Calculated properties

- tetragonal AlIn2Sb3 (100) [I-4m2, #119], film 4.5 angstroms in thickness: WC conduction band minimum below the vacuum level 3.63 eV
- L10-ordered GaMn (110), film 9.4 angstroms in thickness: DFT-LDA D(E) averaged from about 0.2 eV below to about 0.2 eV above EF 0.679 states/eV per atom, spin polarisation of the electronic states near the Fermi level -3.89 %, largest atomic spin magnetic moment 2.514 μB